At the r2SCAN level, triclinic ScTi9N9(-121) surface [P-1, #2] (outermost layer ScTi9N9, subsurface ScTi9N9) shows a vacuum work function of 2.69 eV.
Experiment gives Fe2B (I4/mcm) a work function of 3.3 eV. According to r2SCAN, orthorhombic Fe2B(010) surface [Fddd, #70] (outermost layer Fe, subsurface Fe2B2) has a vacuum work function of 4.00 eV.
According to r2SCAN, orthorhombic Bi3IrO7(110) surface [Cmcm, #63] (outermost layer a half layer of O, subsurface 2 O and Bi) has a vacuum work function of 5.17 eV.
According to r2SCAN, tetragonal Ba4LaO5(110) surface [I4, #79] (outermost layer Ba, subsurface O) has a vacuum work function of 2.49 eV.
At the r2SCAN level, hexagonal SmCuSn(0001) surface [P63mc, #186] (outermost layer Cu, subsurface Sn) shows a vacuum work function of 4.92 eV.
According to r2SCAN, C15 SrRh2(100) surface (outermost layer a half layer of Rh, subsurface Sr) has a vacuum work function of 3.17 eV.
According to r2SCAN, orthorhombic TaNb5(001) surface [Cmmm, #65] (outermost layer 3 Nb, subsurface TaNb2) has a vacuum work function of 4.57 eV.
According to r2SCAN, cubic Ta3Cr3C(110) surface [Fd-3m, #227] (outermost layer Ta2Cr3C, subsurface Cr) has a vacuum work function of 4.26 eV.